Within PBEsol+D3, La6BiAsO12 [R-3] (remark: doubtful: it includes the strain energy of another functional's geometry) is found to have a formation energy from the elements of -2.94 eV/atom.

Within DFT-HSE06, monoclinic MgV₂S₄ [C2/m] (remark: doubtful: a missing or small moment may come from starting with too little spin, or none) is found to have a volume per atom of 16.3 Å3/atom.